HSE06 ΔSCF on r²SCAN+rVV10 geometries run on α-cristobalite SiO2(101) with 4.9 single silanols per nm², Cl atom (in Cl3H2NTa; bonded to Ta; accepting an H bond from O; one of 3 alike) of the adsorbed product of the step O-TaCl4* + NH3 → O-TaCl3(NH2)* + HCl (earlier: TaCl5 binds at O-H and loses Cl as HCl), coverage 0.61 per nm² (remark: its lab check passed, but had no case like this; the product may have lower forms) finished: binding energy E_b of the chlorine 2p3/2 level with respect to the vacuum level of the surface without adsorbates (calibrated to one measured line) = 204.63 eV
HSE06 on r²SCAN geometries run on non-crystalline In-Zn oxide of metal composition In:Zn = 1:2, O atom (of a hydroxyl; neighbours In at 2.12 Å (which has 6 O), In at 2.14 Å (6 O); H at 0.978 Å; 0.98 Å from the defect) at interstitial H (charge +1; as a hydroxyl; nearest metals Zn at 2.3 Å, In at 2.5 Å, In at 2.6 Å, In at 2.8 Å and In at 2.9 Å) (remark: such values missed their lab check; a learned potential made the glass; the sign means little, as η is near 1) finished: nuclear quadrupole coupling constant C_Q of ¹⁷O = 5.38 MHz, EFG asymmetry parameter η = 0.84
r²SCAN+rVV10 run on a-InGaZnO4, one Ne atom, deepest energy well in a single cell, centered 2.39 Å from the closest atom of the undisturbed matrix, with a closest contact of 2.47 Å between Ne and Zn (remark: not checked against measurements; a learned potential made the glass) finished: ΔE_sol (free gas → dissolved state, negative if exothermic) = 0.28 eV, zero-point energy correction to the solution energy = 0.03 eV
HSE06 hybrid DFT run on Ga interstitial near the interface of noncrystalline SiO2 on noncrystalline InGaZnO4 (model 2), distance to interface 2 = 2.3 Å, in a-SiO2, CN(O) = 5 at q = +3, CN(O) = 1 at q = +1 (remark: one site in one model; its depth differs with its charge; this method missed its lab check) finished: Fermi-contact term A_iso for Ga-69, atom of highest spin density, q = +2 = 6110.4 MHz
r2SCAN meta-GGA run on hexagonal WC (space group P-6m2, #187), Rh diffusing by the vacancy mechanism, substituting for W, as a complex with a vacant W site finished: QTAIM charge of Rh in the ground-state configuration = 0.33 e, m_Rh, lowest-energy state = 0 Bohr magnetons, ΔV_rel (ground state) = -3.0 Å^3, shortest Rh–C interatomic distance in the most stable configuration = 2.22 Å
r²SCAN with half a core hole run on non-crystalline In-Zn oxide of metal composition In:Zn = 2:1, O atom (neighbours Zn at 1.91 Å (which has 5 O), Zn at 1.92 Å (4 O), In at 2.24 Å (4 O); 3.1 Å from the defect) at an O vacancy (charge 0; the missing O was bonded to 3 In; nearest metals In at 1.3 Å, In at 1.7 Å, In at 3.4 Å, Zn at 3.5 Å and In at 3.5 Å), broadening of 1 eV, energy axis shifted so the ZnO peak matches experiment (remark: not checked against measurements; a learned potential made the glass; the structure isn't a minimum in HSE06; it may ionize in a larger cell; includes a lasting rearrangement of the glass) finished: O K-edge absorption cross section at the 1st of 2 peaks = 0.98 Mb, absolute height of the 2nd of 2 peaks in the oxygen K-edge absorption spectrum = 0.76 Mb
HSE06 hybrid DFT run on undercoordinated C site (three Si neighbors, one dangling bond) to which H has been added near the boundary between SiO2 and the polar planes of 4H-SiC (model 4), 4H-SiC(000-1) C-face/SiO2, interface no. 2, 0.9 Å on the semiconductor side (remark: one site in one model; shallow levels aren't counted; a lower structure may be missing) finished: most stable charge state from the VBM to the CBM of 4H-SiC = 0.00 e
G0W0 from r²SCAN + r²SCAN relaxation energies run on rutile MgF2 (space group P42/mnm), interstitial Pt (remark: a lower state may be missing; spin-orbit coupling matters here, and is left out; less sure for a partly filled d or f shell; the host's gap may be too narrow; not converged with the cell's size; not checked against measurements) finished: charge-state transition level (1+/0) referenced to the VBM = 6.97 eV
DD-r²SCAN run on HfZrO4 (space group Pc, #7), complex formed by a Zr vacancy defect and an O vacancy defect (Vac_{Zr}–Vac_{O}), O site, 2 Hf + 1 Zr neighbours at a mean 2.11 Å, net moment 1 μB at charge +1 and 0 μB at charge 0, metastable form at charge 0 (remark: such values missed their lab check) finished: full width at half maximum of the emission band at 0 K for electron capture at charge +1 = 0.62 eV
rev-vdW-DF2 run on SiF adsorbed on Rh(100) finished: net atoms-in-molecules (AIM) charge of the adsorbate = 0.61 e, ΔΦ (after minus before adsorption) at one adsorbate per 1.16 nm² = 0.28 eV, highest harmonic vibrational frequency of the adsorbate = 853 1/cm
r²SCAN+rVV10//rev-vdW-DF2 run on dissociation of adsorbed CH3C(CH2)OH into adsorbed CH3C(CH)OH and H on Pt(111) (remark: the same calculation in rev-vdW-DF2 missed its lab check) finished: E_a from the adsorbed reactant = 0.60 eV, E_a,app (from the gas-phase reactant) = -1.22 eV
r²SCAN+rVV10//rev-vdW-DF2 run on dissociation of adsorbed HI into adsorbed H and I on Ru(0001) with 2.9 preadsorbed PF3 per nm², in-plane cell area 1.02 nm² (remark: the same calculation in rev-vdW-DF2 missed its lab check on clean surfaces' barriers; the clean surface's value is doubtful; the saddle is mainly another motion than the bond's breaking) finished: E_TS(covered) − E_TS(clean), both relative to the gas phase = -0.23 eV